Simulation summary

Q: What does HSE give for niobium incorporated on the hafnium sublattice neighboring an oxygen interstitial in m-HfO2 (charge -2, spin 1/2, about C1 symmetry, nucleus: Nb with 8 O at 2.03 to 2.37 Å, part of the defect and with the most spin) (remark: transition-metal guests' couplings missed their lab check; much of the isotropic part may be the PAW potential's error; the PAW potential put a test molecule's isotropic part far off; the orbital term is left out, and may be large)?
A: The ⁹³Nb Fermi contact hyperfine coupling a_iso is -251 MHz.

Task: estimate the PBEsol on HSE06 geometries result for nitrogen incorporated on the oxygen sublattice neighboring niobium incorporated on the zirconium sublattice in monoclinic ZrO2 (charge +1, spin 1/2, on the O site with 3 Zr at a mean 2.09 Å, about C1 symmetry, nucleus: Nb with 6 O at 1.91 to 2.23 Å and 1 N at 2.02 Å, part of the defect, 2.02 Å from the atom with the most spin) (remark: transition-metal guests' couplings missed their lab check; this charge is never the stable one).
Answer: ⁹³Nb Fermi contact hyperfine coupling a_iso -39.1 MHz and anisotropic hyperfine constant b of ⁹³Nb (A∥ = a + 2b) -2.20 MHz